{"compound": "SnPbPt₂", "space_group": "Fdd2, No. 43", "method": "PBEsol", "V/N [Å³ per atom]": 21.0}
{"compound": "Y₄CNS₂", "space_group": "P2/m, No. 10", "method": "r²SCAN", "shortest N–neighbor distance in the first coordination shell [Å]": 2.501, "d_max from N to its first coordination shell [Å]": 2.507}